We ran r2SCAN+rVV10 on the reaction O-H* + SiMe3(NC4H8) → O-SiMe3* + pyrrolidine (first ligand exchange) on amorphous SiO2 with 4.1 OH per nm² (1.45 nm² cell) (remark: one patch of a glass that a learned potential made; the saddle covers only part of the step) and found that its transition-state interatomic distance of the H–N bond made in the reaction is 1.02 Å, its transition-state interatomic distance of the Si–O bond made in the reaction is 1.88 Å, its transition-state interatomic distance of the O–H bond broken in the reaction is 2.13 Å, its transition-state interatomic distance of the Si–N bond broken in the reaction is 2.05 Å and its lower bound on ν‡ (imaginary mode, absolute value) is 50 cm^-1.
We ran r2SCAN+rVV10 on the reaction C6H6 → C6H5* + H* (by C-H scission, with the H going to the surface's N) on TiN(100) (clean surface) (slab cell with a surface area of 1.16 nm²) (remark: its electronic state is in doubt) and found that its d_TS(H–N) of the bond formed in the reaction is 1.25 Å, its C–H separation at the saddle point for the bond that breaks is 1.50 Å and its lower limit on the imaginary-mode wavenumber at the TS is 1109 cm^-1.